Computed values

## bare (100) face of TiN vs. amorphous SiO2 with 4.1 OH per nm², initial uptake of bis(cyclopentadienyl)ruthenium after the inhibitor butylphosphonic acid (100 Pa; a full layer wherever it stays), p_precursor = 10 Pa
transition-state theory on optB88-vdW//r2SCAN+rVV10 (no better than guessing on published processes) results
remark: r2SCAN+rVV10 missed its lab check on sticking probabilities; first steps on ideal surfaces, not a film's selectivity; one patch of a glass that a learned potential made; the slab has a lower form; this approach missed its lab check on selectivity; uptake on TiN(100) may be too low
log10 of the uptake rate on TiN(100) over that on SiO2 (150 °C): -80.8
log10 of the uptake rate on TiN(100) over that on SiO2 (250 °C): -65.2
log10 of the uptake rate on TiN(100) over that on SiO2 (350 °C): -54.5